Simulation summary

MACE-MPA-0 (machine-learned potential) predicts that Zr₆AlN (R-3) (remark: without LO-TO splitting) has a highest optical phonon frequency at Γ of 444 1/cm. MACE-MPA-0 (machine-learned potential) predicts that ordered PbS₀.₂₅Te₀.₇₅ (C2/m) (-1.5% uniaxial deformation along [010]) has a total energy per atom referenced to zero strain of 1.028 meV atom⁻¹ and a uniaxial stress (tension positive) of -0.653 GPa. DFT-r2SCAN predicts that Zn₄OTe₃ (P-43m) has a lattice parameter along the a axis of 5.724 Å, a mass density of 5.846 g/cm3, an avg. NN distance r_NN of 2.289 Å, a min. O–1NN distance of 2.079 Å and a distance from O to its farthest first-shell neighbor of 2.079 Å. PET-OMat-S (machine-learned potential) predicts that Ba₂Cu₂CoO₂Se₂ (I4/mmm) (remark: doubtful: it relaxed to a cell whose proportions differ from the given one's by over 8%) has a bulk modulus B of 71 GPa. mTASK predicts that Tl₂LiAgThO₄ (Cm) (remark: doubtful) has an average electron effective mass of 1.15 m0. DFT-HSE06 gives Ag₂InGaSe₂Te₂ (C2) (+3% biaxial strain parallel to (001), zero out-of-plane strain) a computed E_g (direct) of 0.982 eV, a total energy per atom referenced to zero strain of 15.45 meV atom⁻¹ and a mean biaxial stress (tension positive) of 2.593 GPa. DFT-PBEsol gives Li₂AgBiBr₆ (R3) (remark: without LO-TO splitting) a highest optical phonon frequency at Γ of 236 1/cm. DFT-PBEsol gives ordered PbS₀.₅Se₀.₅ (C2/m) (under biaxial strain of -1% in the (001) plane) (remark: without LO-TO splitting) a highest optical phonon frequency at Γ of 208 1/cm.